DFT results

Task: estimate the hybrid DFT (HSE06) result for YPd2Sn (space group Fm-3m).
Answer: lowest optical-branch frequency at the BZ center (negative for an imaginary mode) 55.88 1/cm

Task: estimate the HSEsol result for Rh₅Cd (space group P4/mmm, No. 123) (+1.2% strain applied along the [110] axis).
Answer: N(E) within ~0.2 eV of E_F 0.868 states/eV per atom, ΔE vs. the undeformed cell 1.600 meV/atom and uniaxial stress σ (positive in tension) 3.136 GPa

Q: What does hybrid DFT (HSE06) give for Sr6GeO8 (space group Fm-3m)?
A: The calculated min. direct gap is 3.333 eV.

Q: What does HSE12s give for ScGa2AlN4 (space group Pmm2)?
A: The calculated min. direct gap is 4.115 eV.

Q: What does PET-OMat-S (machine-learned potential) give for CaLaIrCu (space group P3m1, No. 156)?
A: The lowest optical-branch frequency at the BZ center (negative for an imaginary mode) is 75.32 1/cm.

Task: estimate the DFT-PBEsol result for KLiCdSe₂ (space group I-4m2, No. 119).
Answer: ε_s 12.8

Task: estimate the MACE-MPA-0 (machine-learned potential) result for Ca₂Zn₃ (space group Immm, No. 71).
Answer: compression modulus 39 GPa

Q: What does DFT (r2SCAN) give for MgCd₃In₂Bi₂ (space group Fmmm, No. 69)?
A: The mean Cd–neighbor distance (12 nearest neighbors) is 3.354 angstrom.

Task: estimate the DFT (LDA) result for rocksalt titanium nitride ((111) in-plane biaxial strain of +2%) (remark: without LO-TO splitting).
Answer: highest phonon wavenumber at q = 0 (without LO–TO splitting) 531 1/cm

Task: estimate the DFT (r2SCAN) result for Au2CuSn (space group P4/mmm).
Answer: D_calc 13.71 g cm⁻³, nearest-neighbor distance averaged over all atoms 2.900 angstrom, cell parameter a 4.150 angstrom, lattice constant c 4.051 angstrom and mean distance d_avg of the 12 nearest atoms from the Au site 2.911 angstrom

Task: estimate the PET-MAD-S 1.6+D3(BJ) (machine-learned potential) result for FrLiHgTeSe (space group C222₁, No. 20).
Answer: E_form -0.95 eV per atom

Q: What does hybrid DFT (HSE06) give for Ni₃SnN (space group Pm-3m, No. 221) ((111) in-plane biaxial strain of -1.5%) (remark: doubtful: the k-mesh, or the interpolation on it, may be too coarse; without LO-TO splitting)?
A: The highest phonon wavenumber at q = 0 (without LO–TO splitting) is 552 1/cm.